Simulation summary

drift-diffusion with HSE06 capture coefficients and radiative matrix elements, and fixed Auger coefficients run on Sr impurity in a 10 nm Ga20In16N36 layer finished: IQE at an injection current density of 1000 A cm⁻² = 43.9 %